Crystal & Method & Remark & per-path rate constant for hopping in the lowest-barrier direction at 25 °C [s⁻¹] & per-path rate constant for hopping in the lowest-barrier direction at 100 °C [s⁻¹] & per-path rate constant for hopping in the lowest-barrier direction at 250 °C [s⁻¹] & per-path rate constant for hopping in the lowest-barrier direction at 400 °C [s⁻¹] \\
\hline
lone Al atom adsorbed on Ag(111) with both in-plane lattice constants expanded by 3% & transition-state theory on PBEsol with r2SCAN+rVV10's prefactor & not checked against measurements; only a scale, as the barrier is under 3 kT & 5.9e+11 & 8.1e+11 & 1.2e+12 & 1.4e+12 \\
Hf monomer on bare MgO(100) & transition-state theory on HSE06//r2SCAN+rVV10 with r2SCAN+rVV10's prefactor & the same calculation in r2SCAN+rVV10 missed its lab check on barriers; assumes that the spin changes freely along the path & 0.30 & 110 & 89000 & 3.7e+06 \\
a single In adatom on bare α-quartz SiO2(0001), closed by siloxane bridges & transition-state theory on PBEsol & the same calculation in r2SCAN+rVV10 missed its lab check on barriers; the prefactor is assumed, and may be tenfold off; only a scale, as the barrier is under 3 kT & 6.8e+11 & 1.3e+12 & 3.1e+12 & 5.3e+12 \\
a single Fe adatom on Rh(110) & transition-state theory on RPBE with PBEsol's prefactor & the same calculation in r2SCAN+rVV10 missed its lab check on barriers & 310000 & 7.6e+06 & 2.9e+08 & 2.2e+09 \\
Ir monomer on bare ZrN(100) & transition-state theory on r2SCAN+rVV10 & this method missed its lab check on barriers; the program warned about an electronic state; the prefactor is assumed, and may be tenfold off & 0.096 & 72 & 150000 & 1.1e+07 \\
individual tantalum atom adsorbed on the (100) surface of copper under an equibiaxial compressive strain of 3% & transition-state theory on r2SCAN+rVV10 & not checked against measurements; functionals disagree on its spin & 10 & 2000 & 840000 & 2.4e+07 \\
a single Co adatom on monolayer WS2 under 3% of biaxial tension & transition-state theory on PBEsol with r2SCAN+rVV10's prefactor & the same calculation in r2SCAN+rVV10 missed its lab check on barriers & 0.0072 & 6.8 & 17000 & 1.2e+06 \\
P_1 on Ru(10$\bar{1}$0) & transition-state theory on RPBE with PBEsol's prefactor & the same calculation in r2SCAN+rVV10 missed its lab check on barriers; the slab's magnetism may be an artefact & 130 & 17000 & 4.6e+06 & 1e+08 \\